- HfCuSi$_{2}$ [P4/nmm, tetragonal]: BLYP DOS within ~0.2 eV of E$_{F}$ 0.412 states/eV per atom
- V$_{3}$SeS [Cmcm, orthorhombic]: r2SCAN+D3(BJ) (remark: doubtful) DOS within ~0.2 eV of E$_{F}$ 0.635 states/eV per atom
- TaS$_{2}$ (tantalum disulphide), two-dimensional structure, uniaxial strain of +1.2% in the sheet plane, transverse to the shortest primitive vector: PBEsol DOS within ~0.2 eV of E$_{F}$ 0.763 states/eV per atom, strain-induced change in total energy 1.423 meV per atom, uniaxial stress (tension positive) 1.283 N/m
- alpha-TiAu, -2% (001) biaxial strain: LDA DOS within ~0.2 eV of E$_{F}$ 0.508 states/eV per atom, average electron speed at the Fermi level 4.160 10⁵ m/s, mean in-plane stress σ$_{∥}$ (positive = tensile) -3.661 GPa
- ordered NbS$_{1.5}$Te$_{0.5}$, two-dimensional structure, +1.6% uniaxial strain along the shortest lattice vector, other dimensions fixed: mBEEF DOS within ~0.2 eV of E$_{F}$ 0.698 states/eV per atom, strain-induced change in total energy 1.884 meV per atom, uniaxial stress (tension positive) 1.367 N/m
- V$_{2}$PdCu [P4/mmm, tetragonal], [001]–[110] shear strain: +4.5%: SCAN DOS within ~0.2 eV of E$_{F}$ 0.813 states/eV per atom, average electron speed at the Fermi level 3.371 10⁵ m/s, strain-induced change in total energy 10.46 meV per atom, τ$_{shear}$ 5.516 GPa
- Mg$_{2}$ScTiIr$_{2}$Zn$_{2}$ [P$\bar{4}$m2, tetragonal], at the lattice parameters of Mg$_{2}$TiVIr$_{2}$Zn$_{2}$: r2SCAN+SOC DOS within ~0.2 eV of E$_{F}$ 0.568 states/eV per atom
- HfNiSi2 [Pmn21]: r²SCAN DOS within ~0.2 eV of E$_{F}$ 0.256 states/eV per atom
- Sc$_{3}$Li$_{4}$ [I4/mmm, tetragonal]: r²SCAN DOS within ~0.2 eV of E$_{F}$ 1.002 states/eV per atom, Voigt–Reuss–Hill shear modulus 17.10 GPa, E$_{Hill}$ 42.78 GPa, C$_{11}$ 50.96 GPa, C$_{12}$ 19.86 GPa, C$_{13}$ 20.20 GPa
- NbIr2Cu3Al2 [P3m1]: LDA DOS within ~0.2 eV of E$_{F}$ 0.516 states/eV per atom
- Mg$_{2}$Ir$_{2}$Ga$_{3}$ [C2/m, monoclinic], -1.2% (001) biaxial strain: r²SCAN DOS within ~0.2 eV of E$_{F}$ 0.342 states/eV per atom, mean in-plane stress σ$_{∥}$ (positive = tensile) -1.800 GPa
- MgHf$_{4}$InC$_{2}$ [P$\bar{6}$m2, hexagonal]: PBEsol DOS within ~0.2 eV of E$_{F}$ 0.517 states/eV per atom